Compound; Space group; Theory; Result
La3Au4In4; Immm, #71; DFT (r2SCAN); "5s-projected electron count per In site in the occupied bands 1.2; centre of gravity of the occupied In 5s states with respect to the Fermi energy -5.85 eV; 5p-projected electron count per In site in the occupied bands 2.2; centre of gravity of the occupied In 5p states with respect to the Fermi energy -2.91 eV"
TaCo2B; P2_1/c, #14; DFT (r2SCAN); "C44 188 GPa; C55 180 GPa; C66 144 GPa; C15 3.1 GPa; C25 -22.8 GPa; C35 18.3 GPa"
Ca3Pt2; P-3m1, #164; DFT (r2SCAN); "Ca 3d projected DOS at the Fermi level (states/eV per Ca atom) 0.26; Pt 5d projected DOS at the Fermi level (states/eV per Pt atom) 0.079"
Sr3Zn2In2; C2/m, #12; DFT (r2SCAN); "average QTAIM charge of Sr 1.32 e; average QTAIM charge of Zn -0.72 e; average QTAIM charge of In -1.25 e"
Ni4Al3Ge; R3; DFT (r2SCAN); "wavelength of the dip in reflectivity 740 nm; reflectivity at the bottom of the spectral dip 46 %"
Sr3PtZn3; C2/m, #12; DFT (r2SCAN); DOS at E_F with SOC 0.63 per eV per atom
CaGe3Se4; Pm; r2SCAN+rVV10; "C11 59.1 GPa; C12 40.4 GPa; C13 4.9 GPa; C22 100 GPa; C23 9.8 GPa; C33 110 GPa"
Sr3Pd6Ga2; Im-3m; DFT (r2SCAN); "average atomic basin volume of strontium from Bader analysis 20.0 Å³; average atomic basin volume of palladium from Bader analysis 21.5 Å³; average atomic basin volume of gallium from Bader analysis 18.3 Å³"